First-principles data

## WSe2 multilayer (6 layers, AbA/BcB/AbA/BcB/CaC/BcB stacking, bottom to top), site letters run upward through the stack, cations lowercase and anions uppercase
r2SCAN+rVV10 results
remark: not checked against measurements
mean electrostatic potential at layer 5's atoms minus layer 4's (from the bottom): -48.1 mV
electron transfer upward from layer 4 to layer 5: 1.47 ×10¹² cm⁻²
mean electrostatic potential at layer 6's atoms minus layer 5's (from the bottom): 38.9 mV
electron transfer upward from layer 5 to layer 6: -1.37 ×10¹² cm⁻²